Task: estimate the DFT-PBEsol result for Ni<sub>2</sub>AgS<sub>4</sub> (nickel silver sulfide) in P2/m (P = 3 GPa).
Answer: calculated band-gap energy 0.00 eV

Task: estimate the DFT-HSE06 result for Li<sub>2</sub>Tl<sub>2</sub>SiS<sub>6</sub> in Cc.
Answer: calculated band-gap energy 2.36 eV

Task: estimate the HSE06+D3 result for C<sub>10</sub>H<sub>22</sub>Cl<sub>4</sub>Se<sub>2</sub>Sn in C2/c (P = 2 GPa).
Answer: calculated band-gap energy 4.00 eV

Task: estimate the MN12-SX result for antifluorite Mg2Ge in Fm-3m (-1% biaxial strain in the (111) plane).
Answer: calculated band-gap energy 0.67 eV
Measurements on unstrained Mg2Ge (antifluorite, Fm-3m) find a band gap of 0.54 eV (298 K, indirect).

Task: estimate the PBEsol+SOC result for Ti<sub>2</sub>MnPd<sub>2</sub>CoAl<sub>2</sub> in P-4m2.
Answer: calculated band-gap energy 0.00 eV

Task: estimate the PBEsol+DMFT result for Ni<sub>2</sub>SiO<sub>4</sub> spinel (P = 5 GPa).
Answer: calculated band-gap energy 5.67 eV

Task: estimate the DFT-PBEsol result for FeAg<sub>9</sub>Zn<sub>2</sub> intermetallic in P4/mmm (in the FePd<sub>9</sub>Zn<sub>2</sub> lattice).
Answer: calculated band-gap energy 0.00 eV

Q: What does WC give for CoNi2Pd in P4/mmm (on the lattice of CoPt2Pd)?
A: The calculated band-gap energy is 0.00 eV.

Task: estimate the MGGAC result for Ir<sub>3</sub>In<sub>4</sub> intermetallic in R-3m.
Answer: calculated band-gap energy 0.00 eV

Q: What does DFT-r2SCAN give for NiWSe4 in P2/c (+0.75% uniaxial strain along [100])?
A: The calculated band-gap energy is 0.00 eV.

Task: estimate the HSE06+D3(BJ) result for C<sub>22</sub>H<sub>18</sub>O<sub>2</sub> in P-1.
Answer: calculated band-gap energy 3.06 eV

Task: estimate the DFT-HSE06 result for PbMg2S3 in P3m1.
Answer: calculated band-gap energy 2.18 eV

Q: What does DFT-HSE06 give for KTlI2 in R-3m?
A: The calculated band-gap energy is 3.82 eV.

Task: estimate the HISS+SOC result for Ba3Ag2Sb4 in C2/m.
Answer: calculated band-gap energy 0.00 eV

Q: What does DFT-PBEsol give for L12 Pt<sub>3</sub>Al (+1% equibiaxial strain in (111))?
A: The calculated band-gap energy is 0.00 eV.

Task: estimate the DFT-HSE06 result for Mg<sub>2</sub>Sn<sub>2</sub>PAs<sub>3</sub> in Pm.
Answer: calculated band-gap energy 0.35 eV

Q: What does DFT-PBEsol give for Ni3ZnO7 in R-3 (+2% biaxial strain in the (0001) plane, other dimensions held)?
A: The calculated band-gap energy is 0.68 eV.

Q: What does M11 give for SrMnCl4 in P2/m (on the lattice of CaMnCl4)?
A: The calculated band-gap energy is 10.40 eV.

Q: What does DFT-PBEsol give for Ca2SnBiO6 in R3?
A: The calculated band-gap energy is 0.00 eV.

Q: What does DFT-HSE06 give for GeSnTe<sub>4</sub> in Cmc2<sub>1</sub>?
A: The calculated band-gap energy is 0.00 eV.

Q: What does PBEsol+DMFT give for MnNi<sub>2</sub>As (manganese nickel arsenide) in P4/mmm (-0.8% equibiaxial strain in (001))?
A: The calculated band-gap energy is 0.00 eV.

Task: estimate the DFT-HSE06 result for Sc<sub>2</sub>Zr<sub>3</sub>N<sub>4</sub> (scandium zirconium nitride) in P-3m1.
Answer: calculated band-gap energy 0.00 eV

Q: What does DFT-HSE06 give for BaCuMnTe<sub>3</sub> (barium copper manganese telluride) in P2<sub>1</sub>/m?
A: The calculated band-gap energy is 0.00 eV.

Q: What does HISS give for TiRuNiSi<sub>3</sub> (titanium ruthenium nickel silicide) in Pm?
A: The calculated band-gap energy is 0.00 eV.

Q: What does N12-SX give for Y<sub>2</sub>Hg<sub>2</sub>In intermetallic in P4/mbm?
A: The calculated band-gap energy is 0.00 eV.

Q: What does HISS+SOC give for Ta5Ru in Cmmm (+4.5% shear strain between [010] and [100])?
A: The calculated band-gap energy is 0.00 eV.

Task: estimate the DFT-HSE06 result for Zn<sub>7</sub>HgSe<sub>7</sub>Te in P3m1.
Answer: calculated band-gap energy 1.11 eV

Q: What does HSE06+D3 give for C<sub>16</sub>H<sub>24</sub>Br<sub>4</sub>CuN<sub>2</sub> in C2?
A: The calculated band-gap energy is 2.30 eV.

Q: What does LDA+SOC give for Al<sub>2</sub>Te<sub>3</sub> (aluminum telluride) in I4<sub>1</sub>md?
A: The calculated band-gap energy is 1.41 eV.
Experiment gives Al2Te3 (phase not stated) a band gap of 2.4 eV.

Q: What does PBEsol+DMFT give for MnP-type VS (uniaxial strain ∥ [100]: -0.8%)?
A: The calculated band-gap energy is 0.00 eV.

Task: estimate the r2SCAN+rVV10 result for Cu<sub>6</sub>Si (copper silicide) in R-3m.
Answer: calculated band-gap energy 0.00 eV

Q: What does DFT-HSE06 give for BaSr<sub>2</sub>AlO<sub>4</sub>F in I4/mcm (-1.6% equibiaxial strain in (110))?
A: The calculated band-gap energy is 6.12 eV.